r2SCAN meta-GGA gives FeCoB glass (atomic ratio Fe:Co:B = 65:24:11) (remark: a learned potential made the glass) a density of 7.75 g/cm³.

r²SCAN+rVV10 predicts that amorphous Si–Ba–O–N (31.2 at.% Si, 10.9 at.% Ba, 27.2 at.% O and 30.7 at.% N) (remark: a learned potential made the glass) has a density of 3.641 g/cm³, a Young's modulus of 91.113 GPa, a mean coordination of the cations of 4.818, a mean bond length of 2.152 Å and a formation energy of -2.035 eV/atom.